| crystal | space group | system | theory | remark | result |
|---|---|---|---|---|---|
| C11b Cr2Al | I4/mmm | Pb substituting for Al, 1 in 9 | DFT-PBE | - | density of states within about 0.4 eV of the Fermi energy 0.804 states/eV per atom |
| rock-salt ZrN | Fm-3m | C substituting for N, 25% C | DFT-PBEsol | - | density of states within about 0.4 eV of the Fermi energy 0.287 states/eV per atom |
| shandite-type Rh3Pb2Se2 | - | point defect V_Se⁰, 28-atom supercell | DFT-PBEsol | - | density of states within about 0.4 eV of the Fermi energy 0.543 states/eV per atom |
| AuCuAl4 intermetallic | Cccm, orthorhombic | point defect Al_Cu⁰, 36-atom supercell | WC | - | density of states within about 0.4 eV of the Fermi energy 0.324 states/eV per atom |
| TaNbWSe2S4 | Cm | - | r²SCAN+D3(BJ)-ATM | doubtful: the average over energy may be far from the value at the Fermi level itself, and can even change the other way | density of states within about 0.4 eV of the Fermi energy 0.345 states/eV per atom |
| NbSiC2 | P-4m2, tetragonal | point defect N_C, 1/16 substitution | optB88-vdW | - | density of states within about 0.4 eV of the Fermi energy 0.502 states/eV per atom |
| tantalum niobium silicide Ta2NbSi6 | C222, orthorhombic | vanadium-for-Nb substitution, 1/4 substitution | DFT-PBE | - | density of states within about 0.4 eV of the Fermi energy 0.327 states/eV per atom |
| TiVCN | P4/mmm, tetragonal | - | rev-vdW-DF2 | - | density of states within about 0.4 eV of the Fermi energy 0.535 states/eV per atom |
| tantalum vanadium hydride TaVH | Cm, monoclinic | - | DFT-PBEsol | - | density of states within about 0.4 eV of the Fermi energy 0.618 states/eV per atom |
| Ni2Cu3 intermetallic | R-3m, rhombohedral | point defect Pt_Ni, Pt doping level: 25% | DFT-PBEsol | - | density of states within about 0.4 eV of the Fermi energy 0.794 states/eV per atom; spin polarisation of the electronic states near the Fermi level -13.37 % |
| tungsten boride W2B | I4/mcm, tetragonal | point defect N_i⁰, (001)-oriented, in-plane biaxial strain of -2%, supercell size 24 atoms | DFT-PBEsol | - | density of states within about 0.4 eV of the Fermi energy 0.522 states/eV per atom |
| HfSTe | P3m1, trigonal | - | revTPSS | - | density of states within about 0.4 eV of the Fermi energy 0.210 states/eV per atom |
| hcp Y | P63/mmc | neutral Y interstitial, 36-atom cell | DFT-PBEsol | - | density of states within about 0.4 eV of the Fermi energy 1.524 states/eV per atom |
| ordered W0.5Mo0.5Si2 | Fddd, orthorhombic | point defect Pb_Mo, 1/4 substitution | DFT-r2SCAN | - | density of states within about 0.4 eV of the Fermi energy 0.317 states/eV per atom |
| Pd2Au intermetallic | Immm, orthorhombic | - | rev-vdW-DF2 | doubtful | density of states within about 0.4 eV of the Fermi energy 1.059 states/eV per atom |
| Nb2WMo | P2/m | Sc substituting for Nb, 25% Sc | DFT (LDA) | - | density of states within about 0.4 eV of the Fermi energy 0.958 states/eV per atom |